Computed values

r2SCAN meta-GGA run on Ni3CuAl2 (P3m1), +2.4% biaxial strain in the (11-20) plane (remark: doubtful) finished: strain energy per atom = 12.53 meV per atom
BEEF-vdW run on TaRh2 (Immm) finished: enthalpy of formation = -0.42 eV per atom
SevenNet-0 (machine-learned potential) run on Fe7Al (Fm-3m) (remark: without LO-TO splitting) finished: top zone-centre optical mode = 269 cm-1
SCAN+rVV10 run on Pd5Ag2Bi (I4/mmm) finished: density of states within about 0.2 eV of the Fermi energy = 0.453 states/eV per atom
r2SCAN meta-GGA run on Mn3Si2Te6 (manganese silicon telluride) (P-31c) (remark: not the ground state) finished: magnetization M = 1.33 μB/atom
GFN1-xTB (tight binding) run on Al5GaP5As (Pmm2) finished: atomic volume = 21.6 Å³ per atom
WC run on InAl2As3 (Imm2) finished: calculated direct band gap = 0.982 eV
rMGGAC run on NaCl-type barium oxide, +4.5% shear strain between [001] and [110] (remark: doubtful) finished: reciprocal of the direction-averaged inverse hole effective mass = 1.050 mₑ
PET-OMat-S (machine-learned potential) run on GaAsS4 (I-4) (remark: without LO-TO splitting) finished: top zone-centre optical mode = 390 cm-1
DFT (PBEsol) run on YCuCoP2 (I-4m2) finished: density of states within about 0.2 eV of the Fermi energy = 0.327 states/eV per atom
r2SCAN meta-GGA run on CsMg2Pb2As3 (Pmmm) finished: enthalpy of formation = -0.37 eV per atom
DSH run on NaYO2 (sodium yttrium oxide) (R-3m) finished: calculated energy gap = 7.42 eV